Calculated properties

Formula	Space group	Functional	Mean atomic volume [Å³/atom]
titanium vanadium oxide TiV3O8	P1, #1	r²SCAN+U	11.6
C8H8AgF3N4O3S	P-1, #2	r²SCAN+rVV10	10.2
Pd14AuSn intermetallic	Amm2, #38	r²SCAN	15.4
lithium manganese tin sulfide Li2MnSnS4	Pna21, #33	r²SCAN	22.1
mercury vanadium chloride HgVCl3	P-1, #2	r²SCAN+U+rVV10	26.2
sodium thallium nickel chloride NaTlNiCl6	P-31c, #163	r²SCAN+U+rVV10	23.8
K3Hg2ZnF9	P-3m1	r²SCAN	16.5
ScTaFe2 intermetallic	P4/mmm, #123	r²SCAN	14.3